When a Sc atom occupying a Ge lattice site (Sc_Ge) in A15 triniobium germanide (doped with 25% scandium) is calculated with PBEsol+DMFT, the long-time d-shell moment in the paramagnet (maximum over sites) is 0.073 μB and the maximum short-time (τ = 0) d-shell moment is 1.737 μB. We ran PBEsol+DMFT on a neutral vacancy on the S sublattice (V_S) (next to 3 Mn) in TaMn2S6 (space group C2/m, no. 12) (27-atom supercell) and found that its long-time d-shell moment in the paramagnet (maximum over sites) is 3.414 μB and its maximum short-time (τ = 0) d-shell moment is 3.605 μB. When TiTaW2 (110) (space group F-43m, no. 216) (slab thickness = 4.5 Å) is calculated with PBEsol+DMFT, the long-time d-shell moment in the paramagnet (maximum over sites) is 0.243 μB, the maximum short-time (τ = 0) d-shell moment is 1.618 μB and the mass enhancement m*/m is 1.083. We ran PBEsol+DMFT on Nb2W4C3N3 (space group P3m1) and found that its long-time d-shell moment in the paramagnet (maximum over sites) is 0.090 μB and its maximum short-time (τ = 0) d-shell moment is 1.653 μB. We ran PBEsol+DMFT on Mn6WCr (space group Amm2, no. 38) and found that its long-time d-shell moment in the paramagnet (maximum over sites) is 1.969 μB and its maximum short-time (τ = 0) d-shell moment is 2.671 μB. We ran PBEsol+DMFT on half-Heusler TiPtGe (space group F-43m) and found that its long-time d-shell moment in the paramagnet (maximum over sites) is 0.065 μB and its maximum short-time (τ = 0) d-shell moment is 1.557 μB. We ran PBEsol+DMFT on a neutral vacancy on the B sublattice (V_B) in YFe2BSi (space group I4mm, no. 107) (25-atom supercell) and found that its long-time d-shell moment in the paramagnet (maximum over sites) is 1.595 μB and its maximum short-time (τ = 0) d-shell moment is 2.221 μB. When TiV2Mn (100) (space group Immm, no. 71) (slab thickness = 4.4 Å) is calculated with PBEsol+DMFT, the long-time d-shell moment in the paramagnet (maximum over sites) is 3.282 μB and the maximum short-time (τ = 0) d-shell moment is 3.497 μB. When Cs2NbBr2I4 (110) (space group C2/m, no. 12) (slab thickness = 6.8 Å) is calculated with PBEsol+DMFT, the long-time d-shell moment in the paramagnet (maximum over sites) is 0.990 μB and the maximum short-time (τ = 0) d-shell moment is 1.718 μB. We ran PBEsol+DMFT on a neutral Mn-on-vanadium antisite defect (Mn_V) (8-fold site) in V3WMn4 (space group Pmmm, no. 47) (32-atom supercell) and found that its long-time d-shell moment in the paramagnet (maximum over sites) is 2.755 μB and its maximum short-time (τ = 0) d-shell moment is 3.145 μB. When a neutral vacancy on the H sublattice (V_H) (1-fold site) in Rb3MnH5 (space group I4/mcm, no. 140) (36-atom supercell) is calculated with PBEsol+DMFT (remark: not the ground state), the long-time d-shell moment in the paramagnet (maximum over sites) is 4.763 μB and the maximum short-time (τ = 0) d-shell moment is 4.790 μB. We ran PBEsol+DMFT on a neutral vacancy on the As sublattice (V_As) in Zr6CoAs2 (space group P31m, no. 157) (27-atom supercell) and found that its long-time d-shell moment in the paramagnet (maximum over sites) is 0.116 μB and its maximum short-time (τ = 0) d-shell moment is 1.455 μB. We ran PBEsol+DMFT on a S atom occupying a Cl lattice site (S_Cl) in SCOC (Sr2CuO2Cl2) (space group I4/mmm, no. 139) (1/10 substitution) and found that its long-time d-shell moment in the paramagnet (maximum over sites) is 0.672 μB and its maximum short-time (τ = 0) d-shell moment is 0.944 μB. When L21 MnCo2Si is calculated with PBEsol+DMFT, the long-time d-shell moment in the paramagnet (maximum over sites) is 3.275 μB and the maximum short-time (τ = 0) d-shell moment is 3.479 μB. We ran PBEsol+DMFT on an Al atom occupying a Co lattice site (Al_Co) in HfCo4Ag (space group F-43m, no. 216) (1/16 substitution) and found that its long-time d-shell moment in the paramagnet (maximum over sites) is 0.622 μB and its maximum short-time (τ = 0) d-shell moment is 1.544 μB. We ran PBEsol+DMFT on the (010) surface of thallium manganese trichloride (TlMnCl3) (space group Pnma, no. 62) (slab thickness = 5.6 Å) and found that its long-time d-shell moment in the paramagnet (maximum over sites) is 4.857 μB and its maximum short-time (τ = 0) d-shell moment is 4.871 μB.